We ran r2SCAN on rhombohedral LaGaO₃ and found that its αV/3 at 1000 K is 11.2 ppm/K.